First-principles data

formula, space group, system, method, remark, result
unsupported (100) nanosheet comprising 6 cationic layers of antipolar Pbca-HfO2, -, "-3% biaxially strained bare slab, indexed to a 10.0 × 5.2 × 5.0 Å cell", r²SCAN+rVV10, not checked against measurements; it may have no barrier to the lower form; only metastable; the k-mesh can miss a band edge, E_vac − E_VBM averaged over both surfaces 7.76 eV; electron affinity χ (two-surface average) 3.58 eV; calculated band gap (counting any surface states) 4.18 eV
one Ru atom on free-standing monolayer 1H-MoSe2 with O in place of one Se of the upper face, -, -, rev-vdW-DF2 on r²SCAN+rVV10 geometries, "not checked against measurements; a trap on the path costs more to leave; from below, a trap on the path costs more to leave; assumes that the spin changes freely", "penetration barrier from above, relative to the landing site 0.67 eV; penetration barrier from below, relative to the landing site 0.86 eV"
reaction Ir(acac)* → Ir(CH3C(O)CHC(CH2)O)* + H* on Al/Ir-terminated IrAl(110), -, acac: acetylacetonate, optB88-vdW//rev-vdW-DF2, the same calculation in rev-vdW-DF2 missed its lab check, E_a from the adsorbed reactant 0.76 eV
bare Si(100) in the p(2×2) buckled-dimer reconstruction, -, "S atom (bonded to H and C, and to Si of the surface) of intact adsorbed EtSH, at a coverage of 0.85/nm²", HSE06 ΔSCF on r²SCAN+rVV10 geometries, "its lab check passed, but had no case like this; at best metastable, as a reacted form is lower", "S 2p3/2 core ionization energy (relative to the vacuum level of the surface with no adsorbate, calibrated using one experimental peak) 169.32 eV"
free pair of neutral hydrogen and nitrogen atoms, -, "lowest-energy electronic solution found, head-on encounter, energy as E_CM", scalar-relativistic PBE0, not checked against measurements, classical turning point at 1000 eV 0.0700 Å
RhCl adsorbed on Rh(111) precovered with 4.0 CO per nm², -, 1.01 nm² cell, optB88-vdW//rev-vdW-DF2, the same calculation in rev-vdW-DF2 missed its lab check on clean surfaces, "formation energy relative to Rh(s), HCl(g) and H2(g) -0.01 eV; weakening of adsorption relative to the clean surface (positive if weaker) -0.13 eV"
wurtzite gallium(III) nitride, -, Ni replacing Ga (Ni_Ga), r2SCAN, -, "closest nickel–nitrogen distance, charge state 0 1.94 Å; off-center displacement of Ni (charge state 0) 0.01 Å; closest nickel–nitrogen distance, charge state -1 1.99 Å; off-center displacement of Ni (charge state -1) 0.07 Å"
free pair of neutral hydrogen and silver atoms, -, "lowest-energy electronic solution found, head-on encounter, energy as E_CM", scalar-relativistic PBE0, not checked against measurements, classical turning point at 1 eV 1.127 Å; classical turning point at 3 eV 1.045 Å; classical turning point at 10 eV 0.888 Å; classical turning point at 30 eV 0.706 Å; classical turning point at 100 eV 0.509 Å; classical turning point at 300 eV 0.3466 Å
nitrogen-on-oxygen substitutional defect in InGaZnO4 (amorphous), -, "first coordination shell of the O site before defect formation: Ga 1.90 Å, Zn 2.13 Å, In 2.18 Å, In 2.25 Å", HSE06, "a learned potential made the glass; not checked against measurements, and a related check on crystals missed; a single hole may be bound too weakly; one site in one model", (+/0) level's depth below the conduction band minimum 0.96 eV; (0/-) level's depth below the conduction band minimum 1.01 eV; (+/0) level relative to the valence band maximum 1.62 eV; (0/-) level relative to the valence band maximum 1.57 eV
the aqueous cleavage of the Si-N bond of Si(NHSiH3)(OH)2-NHSiH3 (a cluster model of silicon nitride) by acid hydrolysis with H3O⁺, -, "3 further explicit waters, etchant at 1 mol/L, associative path", ωB97M-V/SMD//B3LYP-D4, "this method missed its lab check; no saddle was found, so a constrained structure stands in for it", "ΔE_el(separated reactants → TS4, Si–N scission) -58.4 kJ/mol"
gaseous SnCp(OH), -, name: (cyclopentadienyl)(hydroxo)tin, r²SCAN-D4//ωB97X-D3(BJ), not checked against measurements, vertical ionization energy 8.42 eV; ionization energy (adiabatic) 7.99 eV; vertical EA 0.11 eV; adiabatic electron affinity EA_ad (anion undergoes rearrangement) 0.59 eV; vertical detachment energy of the rearranged negative ion 1.29 eV
face-centered cubic iridium, -, "C interstitial defect (C_i), at the lowest point of the migration energy curve", PBEsol, this method missed its lab check, isotropic elastic dipole (positive for lattice expansion) 19.3 eV
Al(C2H5)(acac)* → Al(C2H5)* + acac* on CoAl(110) (Al/Co termination), -, acac: acetylacetonate, r²SCAN+rVV10//rev-vdW-DF2, the same calculation in rev-vdW-DF2 missed its lab check; the program warned about an electronic state; the saddle has no imaginary mode on a rigid slab; DFT didn't follow the whole path; the slab's lower magnetic state isn't used, E_a from the adsorbed reactant 0.83 eV
NH2 on the (0001) surface of ruthenium precovered with 9.8 NH species per nm², -, lateral cell area: 1.02 nm², rev-vdW-DF2, "this method missed its lab check on clean surfaces; the layer rearranges into a higher form than its reference, and a lower one may exist", ΔE_form (ref. NH3(g) and H2(g)) 0.04 eV; weakening of adsorption relative to the clean surface (positive if weaker) 0.79 eV
gaseous Si(SiMe3)Cl3, -, name: trichloro(trimethylsilyl)silane, ωB97X-D3(BJ), -, Hirshfeld charge of the central Si atom 0.25 e; Hirshfeld charge on the trimethylsilyl ligand 0.11 e; Hirshfeld charge on each Cl atom -0.12 e
Ni12P5, I4/m, r2SCAN structure, r2SCAN, -, "specific Sharvin conductance, (001) plane 0.567 ×10¹⁵ S/m²; specific Sharvin conductance, (100) plane 0.426 ×10¹⁵ S/m²; specific Sharvin conductance, (110) plane 0.405 ×10¹⁵ S/m²; specific Sharvin conductance, (101) plane 0.557 ×10¹⁵ S/m²; specific Sharvin conductance, (111) plane 0.543 ×10¹⁵ S/m²"